Simulation summary

At the DFT-r2SCAN level, aluminum incorporated on the gallium sublattice (Al_Ga) in β-Ga2O3 (C2/m, no. 12) (tet. Ga position, uncharged defect) shows an Al off-site displacement Δr of 0.00 Å.
At the DFT-r2SCAN level, aluminum incorporated on the zirconium sublattice (Al_Zr) in monoclinic ZrO2 (P2_1/c, no. 14) (charge state -1) shows an Al off-site displacement Δr of 0.26 Å.
At the DFT-r2SCAN level, aluminum incorporated on the silicon sublattice (Al_Si) in 4H-SiC (P6_3mc, no. 186) (polytype: 4H, site: Si (hexagonal), charge: -1 e) shows an Al off-site displacement Δr of 0.00 Å.